RuPdGeSi in Pmn21, Pb substituting for Si, 1 in 8 | TPSS | calculated HOMO-LUMO gap 0.000 eV
AuAg3 in Cmcm, (110) surface, 9.9 Å film | r2SCAN | near-Fermi-level density of states (DOS, window half-width ≈ 0.2 eV) 0.230 states/eV per atom
Ta2MoAlN2 in P21/m, neutral Mo vacancy, 24-atom cell | HISS | near-Fermi-level density of states (DOS, window half-width ≈ 0.4 eV) 0.184 states/eV per atom
TaMoCo5Pt in Amm2, Zr substituting for Ta, 25% Zr | AM05 | near-Fermi-level density of states (DOS, window half-width ≈ 0.4 eV) 0.950 states/eV per atom | spin polarisation near the Fermi level -6.85 % | total spin magnetic moment of the cell 5.449 Bohr magnetons | largest local magnetic moment (spin contribution) 0.379 Bohr magnetons
W2TaTi(010) in Imm2, #44, slab thickness = 9.0 Å | HSE06 (remark: doubtful: it includes the strain energy of another functional's geometry) | surface energy per unit area 2.89 J m⁻²
Pt5AgSi in P4/mmm, Al substituting for Si, 1 in 4 | optB86b-vdW | near-Fermi-level density of states (DOS, window half-width ≈ 0.4 eV) 0.743 states/eV per atom
In7Au2Ba3 in R-3m, #166 | PBEsol | mean atomic volume 27.2 A^3/atom
NbNiP2 in P63/mmc, #194 | PBEsol | frequency of the lowest Γ-point optical mode (negative values denote imaginary frequencies) 131.1 cm⁻¹
MgTeMoO6 in P21212 | LDA (remark: doubtful: it includes the strain energy of another functional's geometry) | formation energy from the elements -2.21 eV/atom
Pd3Ni2Ir in Amm2, #38 | PBEsol | mean atomic volume 13.2 A^3/atom
Sr2GeO4 in P21/c, #14, Se_{O} center (site 1 of 4), substituted fraction x = 1/16 | MACE-MPA-0 (machine-learned potential) | energy of substitution 3.51 eV
K4OBr2(100) in I4/mmm, #139, slab thickness = 7.7 Å | PBEsol+D3 | ionization potential (IP) 2.19 eV
Ga2Pd7Sc in I4/mmm, #139 | PBEsol | calculated band-gap energy 0.00 eV
CrMn4Ti3 in Im-3m, #229 | mTASK (remark: doubtful) | near-Fermi-level density of states (DOS, window half-width ≈ 0.4 eV) 1.012 states/eV per atom | spin polarisation near the Fermi level -44.27 % | largest local magnetic moment (spin contribution) 3.245 Bohr magnetons
ZnHf5 in P4/mmm, #123, Hf_{i}^× center, supercell of 24 atoms | r2SCAN+D3(BJ)-ATM | near-Fermi-level density of states (DOS, window half-width ≈ 0.4 eV) 1.036 states/eV per atom
Al8Cu4La in Immm, #71, Al_{i}^× center, supercell of 26 atoms | r2SCAN | near-Fermi-level density of states (DOS, window half-width ≈ 0.4 eV) 0.336 states/eV per atom
Y8Ge5Te in I-4, #82 | rev-vdW-DF2 | near-Fermi-level density of states (DOS, window half-width ≈ 0.4 eV) 0.683 states/eV per atom
MgMnAu2 in P4/mmm, (110) surface, 6.8 Å film | mBEEF | workfunction 4.36 eV
Zn8Zr3Sc in P3m1, #156 | r2SCAN | lattice constant a 5.229 angstrom | unit-cell parameter c 8.349 angstrom
PtZnCaGe2 in I-4m2, #119 | PET-OMat-S (machine-learned potential) | frequency of the lowest Γ-point optical mode (negative values denote imaginary frequencies) 35.23 cm⁻¹
eta-carbide-type Ni2Ti4O | PBEsol (remark: doubtful: the cells may be in different spin or electronic states, so their differences needn't come from the stated change) | spin polarisation near the Fermi level 1.64 % | largest local magnetic moment (spin contribution) 0.052 Bohr magnetons
Al5S8(001) in F-43m, #216, slab thickness = 9.8 Å | PBEsol | near-Fermi-level density of states (DOS, window half-width ≈ 0.2 eV) 0.311 states/eV per atom
CuMgAs(11-20) in P63mc, #186, slab thickness = 6.1 Å | HSE06 (remark: doubtful: it includes the strain energy of another functional's geometry) | surface energy per unit area 0.81 J m⁻²
CuPdSr3(010) in P21/m, #11, slab thickness = 8.3 Å | LDA | calculated band-gap energy 0.00 eV
MgSr3N in Pm-3m, #221, O_{N} center, substituted fraction x = 1/8 | HSE06 (remark: doubtful) | energy of substitution -4.21 eV
TiCoScSi2 in C2/m, #12 | LDA | near-Fermi-level density of states (DOS, window half-width ≈ 0.4 eV) 0.677 states/eV per atom
ordered Sn0.0625Ge0.6875Si0.25 in P1, #1, V_{Ge}^× center (site 11 of 11), supercell of 32 atoms | GFN1-xTB (tight binding) | near-Fermi-level density of states (DOS, window half-width ≈ 0.4 eV) 0.261 states/eV per atom
Cu2SO5 in C2/m | HSE06 (remark: doubtful) | calculated largest spacing between adjacent energy levels near the Fermi level 3.050 eV
trirutile Bi2MgO6(001), slab thickness = 4.9 Å | HSE06 | ionization potential (IP) 7.76 eV
NbW3Si8 in P4/mmm, neutral Si vacancy (site 2 of 4), 48-atom cell | r2SCAN | near-Fermi-level density of states (DOS, window half-width ≈ 0.4 eV) 0.263 states/eV per atom
Ir3Co5Ti8 in I4/mmm, #139 | vdW-DF-cx | magnetization M 0.42 μB per atom
gamma-Nb4N3 in I4/mmm, #139, Cd_{Nb} center (5-fold site), substituted fraction x = 1/20 | rMS-RPBEl (remark: doubtful: it includes the strain energy of another functional's geometry) | energy of substitution 3.37 eV